Computed values

Q: What does r2SCAN+rVV10 give for single Bi atom on free-standing monolayer 1H-MoS2 with a single Mo vacancy (at the top of the penetration barrier)?
A: The vertical distance from the sheet midplane is 1.51 angstrom, the QTAIM charge of Bi is 1.27 e, the atomic moment of bismuth by Hirshfeld analysis is 0.03 μB, the total spin magnetic moment is 1 μB, the r_min(Bi–S) is 2.53 angstrom and the ΔE_def(sheet) is 2.41 eV.

Q: What does r2SCAN+rVV10 give for single Ga adatom on free-standing pristine graphene (adatom at its binding site) (remark: this method missed its lab check)?
A: The vertical distance from the sheet midplane is 2.16 angstrom.

Task: estimate the r2SCAN+rVV10 result for one Ag atom on free-standing graphene with a single C vacancy, at 6% biaxial tension (where it lands) (remark: this method missed its lab check).
Answer: vertical distance from the sheet midplane 1.21 angstrom

Task: estimate the r2SCAN+rVV10 result for one Ru atom adsorbed on 6% biaxially tensile-strained free-standing pristine monolayer 1H-WSe2 (at its most stable site).
Answer: vertical distance from the sheet midplane 1.21 angstrom, QTAIM charge of Ru -0.03 e, atomic moment of ruthenium by Hirshfeld analysis 0.23 μB, total spin magnetic moment 0 μB, r_min(Ru–W) 2.19 angstrom and r_min(Ru–Se) 2.40 angstrom

Task: estimate the r2SCAN+rVV10 result for Re adatom on a free-standing 1H-MoS2 monolayer with two neighbouring V_S2 column vacancies, top and bottom S missing in each (at its most stable site).
Answer: vertical distance from the sheet midplane 0.35 angstrom, QTAIM charge of Re 0.14 e, atomic moment of rhenium by Hirshfeld analysis 0.31 μB, total spin magnetic moment 1 μB, r_min(Re–S) 2.31 angstrom and r_min(Re–Mo) 2.45 angstrom

Q: What does r2SCAN+rVV10 give for one Al atom on free-standing monolayer 1H-MoS2 with two neighbouring empty S columns (where it lands) (remark: this method missed its lab check)?
A: The vertical distance from the sheet midplane is 2.83 angstrom.

Q: What does r2SCAN+rVV10 give for W adatom on suspended single-layer 1H-MoS2 with a single Re_Mo substitution (at the top of the penetration barrier)?
A: The vertical distance from the sheet midplane is 0.35 angstrom, the QTAIM charge of W is 1.34 e, the atomic moment of tungsten by Hirshfeld analysis is 0.03 μB, the total spin magnetic moment is 1 μB, the r_min(W–S) is 2.33 angstrom and the r_min(W–Mo) is 2.47 angstrom.

Q: What does r2SCAN+rVV10 give for a lone Ru atom on free-standing defective graphene with a two-atom vacancy (adatom at its binding site) (remark: this method missed its lab check)?
A: The vertical distance from the sheet midplane is 0.84 angstrom.